Calculated properties

DFT (r2SCAN) predicts that FeRhAu (space group Cmcm) has an unscreened Drude plasma energy of 4.97 eV, a minimum unscreened plasma energy over polarizations of 4.67 eV, a localised surface plasmon Q factor (−ε1/ε2) for 633 nm light of 0.21, a solar absorptance of an opaque sample of 35 %, a visible light transmission (VLT) through a 10 nm film of 20 % and a bandwidth of hyperbolic dispersion of 0.00 eV.